orthorhombic SiAs2, neutral Si monovacancy, site 4h at 0.19 0.76 0.5, Si-rich | r2SCAN+rVV10 (remark: ends as As on Si's site beside a vacancy of As) | variation of the total magnetic moment 0.0 μ_B